Calculated properties

formula, symmetry, system, functional, result
PaPO, P4/nmm, -, DFT (r2SCAN), magnetic moment 0.00 μB/atom
Tl2O2(CO3), Cmcm, -, r2SCAN+rVV10, volume 12.1 Å³/atom
LuBi3(AsO4)4, P-4m2, -, DFT (r2SCAN), density 6.80 g/cm³; energy above competing phases 23 meV/atom; cohesive energy 4.53 eV/atom
niobium oxyphosphate, P4/n, -, "r2SCAN, with faces that a learned potential relaxed and DFT didn't", "formation energy of a 5 nm particle, from slabs that a learned potential relaxed and DFT didn't -2.581 eV per atom"
tungsten difluoride dioxide, Fmm2, (010)-oriented surface, r2SCAN+rVV10, semilocal ionisation energy 9.08 eV; semilocal electron affinity 5.66 eV
rock salt cadmium selenide, -, (311)-oriented surface, DFT (r2SCAN), surface energy 0.38 J/m2
arsenic trioxide, Cc, -, DFT (r2SCAN), magnetic moment 0.00 μB/atom
0.95 um GaInP2 (dopant conc. 3E+16 cm-3), -, -, diode avalanche simulation with ionisation coefficients from HSE06-matched PBE bands and PBE phonons, breakdown voltage 48.3 V